Crystal  System  Theory  Remark  Result
O-deficient, Ca-doped monoclinic HfO2 (P21/c), 3.12% of cation sites holding Ca and 1.56% of O sites empty for charge neutrality  epitaxially strained to the (001) plane of the polar phase at +1% biaxial strain, in its own lowest-energy orientation, single Hf31CaO63 SQS  r2SCAN+rVV10  not checked against measurements  energy referenced to the polar Pca21 film -36.5 meV per formula unit
wurtzite GaN with Ca on 4.17% of the cation sites and Ta on 2.08% of the cation sites  stress-free, one quasi-random Ga45Ca2TaN48 cell  LDA  not checked against measurements  low-frequency dielectric constant for E ⊥ c, clamped cell 10.14; ε33^S (static) 11.32